[HSE06] BaSr3S2H4 [Cm] (remark: doubtful: it includes the strain energy of another functional's geometry): energy of mixing from Ba2SH2 and Sr2SH2 in the P-3m1 structure = 10.66 meV/atom